We ran r²SCAN+rVV10//rev-vdW-DF2 on the reaction Ru(Me-amd)2(CO)2* → Ru(Me-amd)2(CO)* + CO* on Ru(0001) precovered with 10.1 H per nm² (1.59 nm² cell, Me-amd: N,N'-dimethylacetamidinate) (remark: the same calculation in rev-vdW-DF2 missed its lab check on clean surfaces' barriers; the search may have missed a lower arrangement of the layer) and found that its forward activation barrier from the adsorbed reactant is 0.45 eV and its transition-state energy referenced to the vapor-phase reactant is -3.94 eV.